Calculated properties

- ZB AsGa, Ga_{As}–H_{i} center, Cs geometry, charge q = -1: HSE06 at r2SCAN's lattice (remark: the cell may be too small) ⟨d(H–Ga)⟩ (defect H, 2 neighbors, 64-site cell, 1 k-point) 1.654 Å
- oxo-transfer reaction Mo(CH2CHCHCH2)2 + N2O → MoO(CH2CHCHCH2)2 + N2 in the gas phase: ωB97X-D3(BJ) ΔSr(T = 298 K, P = 1 bar) -0.4 J/(mol K), ZPE contribution to the enthalpy of reaction -3.7 kJ mol⁻¹
- EtCpH adsorbed on Si-terminated NiSi2(111) precovered with 13.0 Si per nm², 1.15 nm² cell, EtCpH: 1-ethylcyclopentadiene: r2SCAN+rVV10//rev-vdW-DF2 (remark: the same calculation in rev-vdW-DF2 missed its lab check on clean surfaces; the surface itself rearranges) surface binding energy of the adsorbate, Eb (negative if bound) -1.71 eV, change in adsorbate binding energy from the clean surface (positive = weakened, negative = strengthened) -0.09 eV
- gaseous Zn(SiMe3), name: (trimethylsilyl)zinc: G0W0@ωB97X-D3(BJ)//ωB97X-D3(BJ) (remark: not checked against measurements) ionisation energy of occupied level 7, counted from the highest, degenerate levels grouped 15.2 eV, ionisation energy of occupied level 8, counted from the highest, degenerate levels grouped 15.5 eV, ionisation energy of occupied level 9, counted from the highest, degenerate levels grouped 16.2 eV, ionisation energy of occupied level 10, counted from the highest, degenerate levels grouped 16.2 eV, ionisation energy of occupied level 11, counted from the highest, degenerate levels grouped 16.3 eV, ionisation energy of occupied level 12, counted from the highest, degenerate levels grouped 22.0 eV
- interstitial molecular O2 in amorphous In-Ga-Zn-O with In:Ga:Zn of 2:1:3, at a site beside a void where it rests at charge 0 as a triplet O2 molecule, with O bonded to Zn at 2.36 Å, Zn at 2.43 Å, and O bonded to Zn at 2.20 Å, Fermi level at the conduction band minimum, against O2 gas: r²SCAN (remark: a learned potential made the glass; not checked against measurements, and a related check on crystals missed; without dispersion; one site in one model) charged-state formation energy (q = -1) 1.18 eV
- a-SiO2/ML-MoS2, O vacancy (charge +2; 1.8 Å into the amorphous SiO2 from the interface; nearest its centre are O at 1.9 Å, O at 2.4 Å and Si at 2.6 Å) in a stack: PBEsol on HSE06+D3(BJ) geometries (remark: atoms' shifts narrowly missed their lab check; one small model of the interface; includes a wider rearrangement of the stack) defect-induced O 1s BE shift in the initial-state approximation (one atom, 2.8 Å from the defect center) 1.74 eV, defect-induced S 2p BE shift in the initial-state approximation (one atom, 2.9 Å from the defect center) 0.79 eV, defect-induced O 1s BE shift in the initial-state approximation (one atom, 3.0 Å from the defect center) 1.23 eV, defect-induced O 1s BE shift in the initial-state approximation (one atom, 3.2 Å from the defect center) 1.49 eV, initial-state Si 2p BE shift due to the defect for the atom with the lower of 2 distinct values 3.5 Å from its center 1.03 eV, defect-induced chemical shift of the silicon 2p binding energy (initial state, one atom, higher-valued of 2 environments at 3.5 Å from the defect centre) 1.36 eV
- amorphous indium gallium oxide with an atomic In:Ga ratio of 3:1, 12 non-hydroxyl O atoms (those within 4 Å of the defect) at interstitial H (charge +1; as a hydroxyl; nearest metals Ga at 2.2 Å, In at 2.6 Å, In at 3.0 Å, Ga at 3.1 Å and In at 3.2 Å): r²SCAN (remark: not checked against measurements; a learned potential made the glass; without the cell's charged background, about 0.2 eV higher per unit of positive charge) mean O 1s binding energy shift in the initial-state approximation, relative to the same atoms without the defect 0.13 eV
- CH2 adsorbate on the RhAl(110) slab with mixed Al–Rh termination and a pre-existing adlayer of 7.9 CH3 units per nm², surface cell area 1.01 nm²: rev-vdW-DF2 (remark: this method missed its lab check on clean surfaces) formation energy relative to CH4(g) and H2(g) 1.96 eV, change in adsorbate binding energy from the clean surface (positive = weakened, negative = strengthened) 0.68 eV